DFT results

We ran HSE06 on r2SCAN geometries on an O atom (bonded to 3 Ga; 2.77 Å from the defect) at an O vacancy (charge 0; the missing O was bonded to 2 Ga and 2 Zn; nearest metals Ga at 1.5 Å, Zn at 1.8 Å, Zn at 1.9 Å, Ga at 2.4 Å and Zn at 3.5 Å) in a-InGaZnO4 (cooling rate 3 K/ps) (remark: such values missed their lab check; a learned potential made the glass) and found that its nuclear quadrupole coupling constant C_Q of ¹⁷O is 6.55 MHz. We ran LAK on r2SCAN geometries on an O atom (bonded to 3 In and 1 Zn; 3.39 Å from the defect) at interstitial H (charge -1; as a hydroxyl; nearest metals In at 2.7 Å, In at 2.8 Å, In at 2.9 Å, Ga at 2.9 Å and Ga at 2.9 Å) in a-InGaZnO (In:Ga:Zn = 2:1:1) (remark: such values missed their lab check; a learned potential made the glass; metals trap two of the electrons, and in HSE06 such forms are almost never as stable as charge +1; includes a lasting rearrangement of the glass) and found that its nuclear quadrupole coupling constant C_Q of ¹⁷O is 2.84 MHz.